Simulation summary

C16H28CuN4O14 (space group P-1) was studied in r2SCAN+rVV10, where its electron occupation of the 2p subshell per nitrogen atom equals 3.8, its occupied N 2p band center relative to the valence band maximum equals -6.13 eV, its electron occupation of the 1s subshell per hydrogen atom equals 0.5, its occupied H 1s band center relative to the valence band maximum equals -6.57 eV, its electron occupation of the 3d subshell per copper atom equals 9.2 and its occupied Cu 3d band center relative to the valence band maximum equals -1.81 eV.